Crystal  Case  Method  Remark  Bader charge of the attacked Si [e]  Bader charge of the leaving O [e]
methyl-terminated OSG (SiCOH) with Me/Si ≈ 0.67 (Si27C18O45H54 cell)  reaction Si-O + HF → Si-F + H-O of one molecule with one Si-O bond, at one 1.64 Å bond picked for a low product, with the attacked Si bonded to 3 O and 1 C, and the leaving O to 2 Si at an angle of 134° to the bond, before the molecule comes  r²SCAN+rVV10  the glass is a bond-switching model  3.15  -1.64